Computed values

PBEsol on HSE06 geometries run on diamond cubic Si (space group Fd-3m), interstitial Nb, charge 0, spin 1/2, about C3v symmetry, nucleus: Si with 4 Si at 2.31 to 2.35 Å, 4.84 Å from the atom with the most spin (remark: sensitive to the k-mesh; the isotropic part lacks core polarization) finished: isotropic ²⁹Si hyperfine coupling a = -35.2 MHz, axial ²⁹Si hyperfine coupling b (A∥ = a + 2b) = -4.06 MHz